DFT results

Crystal, System, Functional, Remark, N 1s binding energy shift with respect to N bound to 2 C and one Sn in gas-phase TDMASn after adding the work function of the adsorbate-free surface [eV]
clean (110) surface of RuAl, "N atom (in C2H6N; bonded to 2 C, and to Al and Ru of the surface) of reacted Sn(NMe2)4 (split into C6H18N3Sn (on Al and Ru) and C2H6N (on Al and Ru)), adsorption density 1.00 nm⁻²", RPBE ΔSCF on r2SCAN+rVV10 geometries, not checked against measurements; other products may be lower, -0.52